La6SnSe3S2 (C2/m) | r2SCAN+rVV10 | N(E_F) including spin-orbit coupling 0.44 per eV per atom
La2Cu2SnGe (P-6m2) | r2SCAN | calculated E_gap 0.00 eV